DFT results

r2SCAN meta-GGA gives an interstitial N atom in ZnO (defect charge +1, spin magnetic moment 2 μB) a distance between N and its nearest O neighbour of 1.27 Å and an interatomic separation r(N-Zn) for the 2 Zn atoms closest to N of 2.05 Å.